DFT results

According to r²SCAN, MgMoB4 (space group Pbam, orthorhombic) has a density of 4.66 g/cm³, an energy above competing phases of 147 meV/atom, a cohesive energy of 5.56 eV/atom and a states at Fermi level of 0.06 per eV per atom.
At the r²SCAN level, ScCoSb (space group F-43m, cubic) shows a density of 6.60 g/cm³, an energy above competing phases of 129 meV/atom, a cohesive energy of 4.38 eV/atom and a states at Fermi level of 1.05 per eV per atom.
According to r²SCAN, Na2CoCuAl4Si2 (space group I4/mmm, tetragonal) has a density of 3.28 g/cm³, a cohesive energy of 3.63 eV/atom and a states at Fermi level of 0.187 per eV per atom.
At the r²SCAN level, LiPt2Ge (space group I4/mcm, tetragonal) shows a density of 13.02 g/cm³, an energy above competing phases of 173 meV/atom, a cohesive energy of 4.66 eV/atom and a states at Fermi level of 0.33 per eV per atom.